First-principles data

According to r²SCAN, Fe5 Ni3 [#65] has a calculated band-gap energy of 0.0 eV.
At the strained cells' levels (r²SCAN, without spin-orbit coupling) level, Ir1 Rh1 S3 [#148] (temperature: 600, bands: hse06, carriers: electrons, doping: 19) shows an electron deformation potential of 3.8 eV.
At the r²SCAN+rVV10 level, ordered CsIn0.5Ga0.5Te2 [#15] shows a mass density of 4.88 g cm⁻³, a formation energy with respect to competing phases of 3 meV/atom and an E_coh of 3.06 eV per atom.
According to r²SCAN+rVV10, Hf1 Sb1 Ta1 W1 [#63] has a calculated band-gap energy of 0.0 eV.
At the isotropic Eliashberg theory in r²SCAN level, Sc1 Se2 Tb1 [#12] shows a superconducting critical temperature Tc from the isotropic Eliashberg equations of 7.9 K.
According to r²SCAN, Bi2 O7 Ti2 [#46] has a r2SCAN electronic dielectric constant of 6.47.
At the HSE06 level, As1 Pt6 S11 [#10] shows a calculated smallest direct band-gap energy Eg,dir of 1.53 eV.
According to Boltzmann equation in r²SCAN+U, F1 Fe1 O3 Sn1 [#38] (temperature: 300, grain: 20) has a r2SCAN+U BTE mode-averaged phonon linewidth normalized by frequency at 300 K of 1.57 % and a wave-like tunneling fraction of the lattice thermal conductivity at 300 K from the Boltzmann transport equation with r2SCAN+U of 1.88 %.
At the Boltzmann equation in PET-MAD, on a structure that the potential relaxed and DFT didn't level, Ag2 Cs3 Cu1 Si3 Te9 [#198] (temperature: 300) shows a mean lattice thermal conductivity κL at 300 K (BTE, machine learning potential) of 0.16 W m⁻¹ K⁻¹, a BTE-calculated κ_latt in the direction of easiest heat flow at 300 K (ML interatomic potential) of 0.16 W m⁻¹ K⁻¹, a smallest principal value of the MLIP-based BTE lattice thermal conductivity tensor at 300 K of 0.16 W m⁻¹ K⁻¹, a lattice thermal conductivity anisotropy ratio κ_max/κ_min at 300 K (BTE, machine-learned potential) of 1.00, a MLIP-BTE average κ_lat at 300 K with no isotope scattering of 0.16 W m⁻¹ K⁻¹ and an average phonon linewidth-to-frequency ratio at 300 K from the Boltzmann transport equation with a machine-learned interatomic potential of 7.23 %.
At the r²SCAN with the gap of HSE06, with independent particles level, Ba4 Ga2 H2 Li2 P4 S2 Sr1 [#44] shows a thin-film extinction coefficient (k) at λ = 248 nm of 1.78 and a film RI at 248 nm of 2.75.
According to r²SCANh, Bi1 F6 O1 Ta1 [#39] has a calculated band-gap energy of 5.0 eV.
According to r²SCAN, Lu4Sb3Se [Cmmm] has a G-modulus of 46 GPa and a Young's modulus of 114 GPa.